Simulation summary

According to r2SCAN+SOC, C24H28N4O14 (P1) has an energy separation of the spin-split valence bands of 0.00 meV and a spin splitting of the conduction band of 0.00 meV.
According to r2SCAN+SOC, CsCuCl6 (P-1) has an energy separation of the spin-split valence bands of 0.00 meV, a linear-in-k valence-band spin-splitting parameter of 0.00 eV Å, a spin splitting of the conduction band of 0.00 meV and a spin-splitting coefficient α for conduction electrons of 0.00 eV Å.
At the r2SCAN+SOC level, HLi2PSr (Cmcm) shows an energy separation of the spin-split valence bands of 0.00 meV, a linear-in-k valence-band spin-splitting parameter of 0.00 eV Å, a spin splitting of the conduction band of 0.00 meV and a spin-splitting coefficient α for conduction electrons of 0.00 eV Å.
At the r2SCAN+SOC level, CaReO4I (C2/m) shows an energy separation of the spin-split valence bands of 0.00 meV, a linear-in-k valence-band spin-splitting parameter of 0.00 eV Å, a spin splitting of the conduction band of 0.00 meV and a spin-splitting coefficient α for conduction electrons of 0.00 eV Å.